DFT results

formula	method	calculated E_g [eV]
cubic CaSiO3 perovskite	r2SCAN0	7.55